Calculated properties

According to rigid-ion Morse (force field), LiNbO3-type ZnSnO3 in R3c has a shear modulus (VRH average) of 97.83 GPa, an E_Hill of 248.5 GPa, a single-crystal elastic constant C11 of 311.4 GPa, a single-crystal elastic constant C12 of 112.6 GPa, a single-crystal elastic constant C13 of 116.8 GPa and a single-crystal elastic constant C33 of 305.6 GPa.
According to TM, the (11-20) surface of U2AsN2 in P-3m1 (7.6 Å film) (remark: doubtful: it includes the strain energy of another functional's geometry) has a surface energy σ of 1.62 J m⁻².